We ran DFT (r2SCAN) on TlHCO2 (space group Pnna) and found that its position of the hole polaron level relative to the valence band edge is 1.88 eV and its self-trapping energy EST of a hole is 0.57 eV.
When Na4P4O8N4H4·2H2O (space group C2/c) is calculated with DFT (r2SCAN), the position of the hole polaron level relative to the valence band edge is 1.87 eV and the self-trapping energy EST of a hole is 0.72 eV.
We ran DFT (r2SCAN) on Be2CuFO2 (space group Cmc21) and found that its position of the hole polaron level relative to the valence band edge is 1.38 eV and its self-trapping energy EST of a hole is 0.57 eV.
We ran DFT (r2SCAN) on perovskite potassium magnesium fluoride and found that its position of the hole polaron level relative to the valence band edge is 4.05 eV and its self-trapping energy EST of a hole is 1.34 eV.
We ran DFT (r2SCAN) on rock-salt LiCl (space group Fm-3m) and found that its position of the hole polaron level relative to the valence band edge is 3.06 eV and its self-trapping energy EST of a hole is 1.05 eV.
We ran DFT (r2SCAN) on ordered Sr0.25Ca0.75O (space group C2/m) and found that its position of the hole polaron level relative to the valence band edge is 0.85 eV.
When sodium hexafluorophosphate (space group Fm-3m) is calculated with DFT (r2SCAN), the position of the hole polaron level relative to the valence band edge is 5.49 eV and the self-trapping energy EST of a hole is 1.87 eV.
When tantalum dioxychloride (space group Cmcm) is calculated with r2SCAN+rVV10, the position of the hole polaron level relative to the valence band edge is 1.68 eV and the self-trapping energy EST of a hole is 0.66 eV.
We ran DFT (r2SCAN) on F7SnY (space group P21/c) and found that its position of the hole polaron level relative to the valence band edge is 4.32 eV and its self-trapping energy EST of a hole is 1.95 eV.
We ran DFT (r2SCAN) on M-neodymium tantalate and found that its position of the hole polaron level relative to the valence band edge is 1.66 eV and its self-trapping energy EST of a hole is 0.49 eV.
We ran DFT (r2SCAN) on Rb4KF5 (space group I4/m) and found that its position of the hole polaron level relative to the valence band edge is 4.32 eV and its self-trapping energy EST of a hole is 1.22 eV.
When potassium trichlorostannate (space group Pnma) is calculated with r2SCAN+rVV10, the position of the hole polaron level relative to the valence band edge is 2.54 eV and the self-trapping energy EST of a hole is 1.12 eV.